DFT results

Compound, System, Theory, Remark, Result
bare W(110), "tetrakis(dimethylamido)hafnium adsorbed on a full inhibitor layer of CF3C2H4SH (bound by CF3C2H4SH → C3H4SF3* + ½ H2; 6.1 per nm²), 1.48 nm² cell, gas at 10 Pa", transition-state theory on rev-vdW-DF2//r2SCAN+rVV10, not checked against measurements; with estimated vibrations, "log10 of the equilibrium fractional coverage by the intact molecule, ignoring reactions (250 °C) -11.2"
a-HfO2 with a surface OH coverage of 6.7 per nm², "reaction [C5H9O2]* + HfCl4 → Cl* + [C5H9O2]HfCl3* at a full inhibitor layer of pivalic acid (bound by tBuCOOH + OH* → C5H9O2* + H2O; 3.3 per nm²), less one molecule per cell,, supercell area of 1.19 nm²", r2SCAN+rVV10, not checked against measurements; in the adsorbed product the ligand only bridges to the surface; one patch of a glass that a learned potential made, reaction energy (from the separated reactants to the adsorbed products) -2.36 eV
bare TiN(100) slab, "MoCl5 adsorbed on a full inhibitor layer of p-toluidine (bound by toluidine → C7H8N* + ½ H2; 5.6 per nm²), less one molecule per cell,, supercell area of 1.78 nm²", transition-state theory on rev-vdW-DF2//r2SCAN+rVV10, "not checked against measurements; each molecule is taken to wait as the bound ion; the adsorbed precursor is ionized, so this holds only at about one per cell; with estimated vibrations", Arrhenius activation energy of molecular desorption (400 °C) 0.95 eV; log10 of the rate constant of molecular desorption in s⁻¹ (250 °C) 7.6; log10 of the rate constant of molecular desorption in s⁻¹ (400 °C) 9.7; log10 of the rate constant of molecular desorption in s⁻¹ (550 °C) 11.0
bare Cu(111), "reaction SiH2(NEt2)2 → SiH(NEt2)2* + H* (SiH2(NEt2)2 = bis(diethylamino)silane) at a full inhibitor layer of butanethiol (bound by BuSH → C4H9S* + ½ H2; 6.1 per nm²), 1.48 nm² cell", rev-vdW-DF2//r2SCAN+rVV10, "not checked against measurements; a surface atom is drawn up, over an unknown barrier; from a constrained structure, not a true saddle; its electronic state is in doubt", "transition-state energy (relative to the separated reactants) 3.16 eV; activation barrier (from the adsorbed state) 3.59 eV; shift of the transition-state energy by the inhibitor (inhibited less uninhibited surface, each at its best site) 4.26 eV"
amorphous RuO2 film on Ru(0001) bearing 3.8 OH/nm² (model of the native oxide on Ru), "reaction MoCl5 → MoCl4* + Cl* at a full inhibitor layer of butanethiol (bound by BuSH + OH* → C4H9S* + H2O; 3.8 per nm²), less one molecule per cell,, in-plane cell area 1.57 nm², pressure of the gas 10 Pa", transition-state theory on rev-vdW-DF2//r2SCAN+rVV10, "not checked against measurements; from a constrained structure, not a true saddle; its electronic state is in doubt; one patch of a glass that a learned potential made; the adsorbed precursor is ionized, so this holds only at about one per cell; the reference layer relaxed to a lower form; the top may be a constrained point on the way into the layer; with estimated vibrations", log10 of the rate constant of the reaction from the adsorbed state in s⁻¹ (400 °C) 9.4
"Si(100)-(2×1), with one H on each dimer atom, carrying the product of Si-H* + Ru(C6H6)(chd) → Si-Ru(C6H6)(chd·H)*", "reaction Ru(C6H6)(chd·H)* + H2 → Ru(chd·H)(H2)* + C6H6 (with the co-reactant's H-H bond parted), supercell area of 1.18 nm²", HSE06-D3(BJ)//r2SCAN+rVV10, not checked against measurements, reaction energy (from the separated reactants to the separated products) -0.22 eV
hydroxylated hexagonal La2O3(0001) (10.0 OH/nm²), "reaction [C6H6N]* + MoCl5 → Cl* + [C6H6N]MoCl4 at a full inhibitor layer of aniline (bound by aniline + OH* → C6H6N* + H2O; 3.3 per nm²), supercell area of 1.20 nm²", rev-vdW-DF2//r2SCAN+rVV10, "not checked against measurements; other bonds change too; the slab has a lower form; the surface has many forms, and lower ones may exist", reaction energy (from the separated reactants to the adsorbed products) -2.83 eV; reaction energy (from the separated reactants to the separated products) -1.91 eV
"amorphous Ta2O5 with 4.7 OH per nm², carrying the product of O-H* + Ru(acac)3 → O-Ru(acac)2* + Hacac", "reaction Ru(acac)2* + H2 → RuH(acac)* + Hacac, supercell area of 1.27 nm²", rev-vdW-DF2//r2SCAN+rVV10, not checked against measurements; a higher saddle may lie on the way; an unconfirmed saddle; one patch of a glass that a learned potential made; the slab has a lower form, activation barrier (from the adsorbed state) 1.39 eV
bare Ru(0001), "reaction [C2H3O2]* + Ru(acac)2(CO)2 → [C2H3O2]Ru(acac)2(CO)* + CO (Ru(acac)2(CO)2 = bis(acetylacetonato)dicarbonylruthenium) at a full inhibitor layer of acetic acid (bound by AcOH → C2H3O2* + ½ H2; 7.6 per nm²), 1.57 nm² cell", optB88-vdW//r2SCAN+rVV10, not checked against measurements, reaction energy (from the separated reactants to the adsorbed products) 0.81 eV; reaction energy (from the separated reactants to the separated products) 1.11 eV
clean (111) facet of Rh, "reaction Hf(NMe2)4 → C8H23HfN4* + H* (by C-H scission; Hf(NMe2)4 = tetrakis(dimethylamido)hafnium) at a full inhibitor layer of (dimethylamino)trimethylsilane (bound by SiMe3(NMe2) → SiC5H14N* + ½ H2; 2.0 per nm²), supercell area of 0.99 nm²", r2SCAN+rVV10, not checked against measurements; r2SCAN+rVV10's magnetism here may be an artefact, "transition-state energy (relative to the separated reactants) -0.21 eV; activation barrier (from the adsorbed state) 0.81 eV; shift of the transition-state energy by the inhibitor (inhibited less uninhibited surface, each at its best site) 3.42 eV; reaction energy (from the separated reactants to the adsorbed products) -0.71 eV"
"amorphous Si2N2O (1.7 NH2/nm², 3.4 OH/nm², 3.4 NH/nm²)", "reaction N-H* + Ru(EtCp)2 → N-Ru(EtCp)* + EtCpH (Ru(EtCp)2 = bis(ethylcyclopentadienyl)ruthenium) at a full inhibitor layer of (dimethylamino)trimethylsilane (bound by SiMe3(NMe2) + H* → SiC3H9* + C2H7N; 2.5 per nm²), in-plane cell area 1.18 nm², pressure of the gas 10 Pa", transition-state theory on HSE06-D3(BJ)//r2SCAN+rVV10, "not checked against measurements; a higher saddle may lie on the way; from a constrained structure, not a true saddle; its edge-sharing tetrahedra may be unusually reactive; one patch of a glass that a learned potential made; the slab has a lower form; with estimated vibrations", "log10 of the net rate per site in s⁻¹, ignoring competing reactions (150 °C) -36.8; log10 of the net rate per site in s⁻¹, ignoring competing reactions (250 °C) -30.0; log10 of the net rate per site in s⁻¹, ignoring competing reactions (350 °C) -25.4"
clean (110) facet of Mo, "reaction C11H19O2* + H2 → Hthd + H* at a full inhibitor layer of 2,2,6,6-tetramethyl-3,5-heptanedione (enol) (bound by Hthd → C11H19O2* + ½ H2; 1.3 per nm²), supercell area of 1.54 nm²", rev-vdW-DF2//r2SCAN+rVV10, r2SCAN+rVV10 missed its lab check on layers' densities and losses; a bond of the adsorbed molecule is much longer than in the gas; a higher saddle may lie on the way, activation barrier (from the adsorbed state) 1.08 eV
amorphous SiO2 with 4.1 OH per nm², "reaction O-H* + RuCpEt(CO)2 → O-RuEt(CO)2* + CpH (RuCpEt(CO)2 = dicarbonyl(cyclopentadienyl)(ethyl)ruthenium) at a full inhibitor layer of acetic acid (bound by AcOH + OH* → C2H3O2* + H2O; 3.4 per nm²), less one molecule per cell,, 1.45 nm² cell, gas at 10 Pa", transition-state theory on optB88-vdW//r2SCAN+rVV10, not checked against measurements; one patch of a glass that a learned potential made; the slab has a lower form; with estimated vibrations, "log10 of the net rate per site in s⁻¹, ignoring competing reactions (150 °C) -7.1; log10 of the net rate per site in s⁻¹, ignoring competing reactions (250 °C) -5.9; log10 of the net rate per site in s⁻¹, ignoring competing reactions (350 °C) -5.1"
bare Ru(0001) versus α-cristobalite SiO2(101) with 4.9 NH2 per nm², "initial uptake of bis(cyclopentadienyl)ruthenium with no inhibitor, precursor at 10 Pa", transition-state theory on rev-vdW-DF2//r2SCAN+rVV10 (no better than guessing on published processes), "this method missed its lab check on sticking probabilities; first steps on ideal surfaces, not a film's selectivity; the slab has a lower form; this approach missed its lab check on selectivity; uptake on Ru(0001) may be too high; uptake on aminated cristobalite may be too high", log10 of the uptake rate on Ru(0001) over that on aminated cristobalite (150 °C) 25.4; log10 of the uptake rate on Ru(0001) over that on aminated cristobalite (250 °C) 20.9; log10 of the uptake rate on Ru(0001) over that on aminated cristobalite (350 °C) 18.1
"bare TaN(100) (cubic, distorted)", "reaction pyridine → C5H4N* + H* (by C-H scission, with the H going to the surface's N), in-plane cell area 1.54 nm², pressure of the gas 10 Pa", transition-state theory on r2SCAN+rVV10, this method missed its lab check on sticking probabilities; a structure isn't fully relaxed; the ideal slab's distortion is peculiar to this cell; with estimated vibrations, log10 of the prefactor of the reaction from the adsorbed state in s⁻¹ (250 °C) 14.2; log10 of the rate constant of the reaction from the adsorbed state in s⁻¹ (250 °C) -1.9
amorphous WO3 with 4.1 OH per nm² (a model of tungsten's native oxide), "reaction [C4H9O3P]H* + Hf(NMe2)4 → [C4H9O3P]Hf(NMe2)3* + HNMe2 (Hf(NMe2)4 = tetrakis(dimethylamido)hafnium) at a full inhibitor layer of butylphosphonic acid (bound by BuPO3H2 + OH* → PC4H10O3* + H2O; 1.4 per nm²), 1.46 nm² cell", rev-vdW-DF2//r2SCAN+rVV10, "not checked against measurements; from a constrained structure, not a true saddle; may be too low, as electrons probably enter the slab's coarsely sampled conduction band; one patch of a glass that a learned potential made; the true top may be higher", transition-state energy (relative to the separated reactants) -1.30 eV